[harmonic transition-state theory on rev-vdW-DF2] surface reaction cyclo[CH2CH2CH2CH2CH2CH2](ads) → cyclo[CH2CH2CH2CH2CH2CH](ads) + H(ads) on Mo(110) (remark: this method missed its lab check on barriers): log10(k_f/s⁻¹) at 200 °C = 6.6, log10(k_f/s⁻¹) at 300 °C = 7.6, log10(k_f/s⁻¹) at 400 °C = 8.4, log10 of the reverse rate coefficient in s⁻¹ per surface site at 300 °C, for unit coverages of the reacting species = 4.5, reactive sticking coefficient at 300 °C (log10) = -2.0
[harmonic transition-state theory on RPBE//rev-vdW-DF2] step RuO(L)* → Ru(L)* + O* on Ru(10-11) (L = N,N'-dimethylacetamidinate), Me-amd: N,N'-dimethylacetamidinate: log10(k_f/s⁻¹) at 200 °C = 9.7, log10(k_f/s⁻¹) at 300 °C = 10.3, log10(k_f/s⁻¹) at 400 °C = 10.7, log10 of the reverse rate coefficient in s⁻¹ per surface site at 300 °C, for unit coverages of the reacting species = 9.4
[harmonic transition-state theory on r2SCAN+rVV10//rev-vdW-DF2] reaction Rh(EtCp)(cod)* + O* → Rh(cyclo[CCH2CH2CHCHCH2CH2CH])(EtCp)* + OH* on Rh(211), cod: 1,5-cyclooctadiene (remark: the same calculation in rev-vdW-DF2 missed its lab check on barriers; the barrier may be far too high, as the path may not begin at the reactant's lowest pose; the slab's lower magnetic state isn't used): log10(k_f/s⁻¹) at 200 °C, per site at unit coverages = 4.5, log10(k_f/s⁻¹) at 300 °C, per site at unit coverages = 5.9, log10(k_f/s⁻¹) at 400 °C, per site at unit coverages = 6.8, log10 of the reverse rate coefficient in s⁻¹ per surface site at 300 °C, for unit coverages of the reacting species = 0.5